Computed values

r2SCAN+DMFT on the frontier bands at 600 K run on TiTaO4 (space group P-421m), bands: r2scan, kelvin: 600 finished: instantaneous local moment √⟨m_z²⟩ from DMFT for the frontier bands = 1 μ_B
r2SCAN+DMFT on the frontier bands at 600 K run on Ba2Sr5Ta4V2O21 (space group R32), bands: r2scan, kelvin: 600 finished: instantaneous local moment √⟨m_z²⟩ from DMFT for the frontier bands = 1.01 μ_B
r2SCAN+DMFT on the frontier bands at 600 K run on CrTi2O6 (space group P42/mnm), bands: r2scan, kelvin: 600 finished: instantaneous local moment √⟨m_z²⟩ from DMFT for the frontier bands = 2 μ_B
r2SCAN+DMFT on the frontier bands at 600 K run on SrCaV2O6 (space group Pmc21), bands: r2scan, kelvin: 600 finished: instantaneous local moment √⟨m_z²⟩ from DMFT for the frontier bands = 1.01 μ_B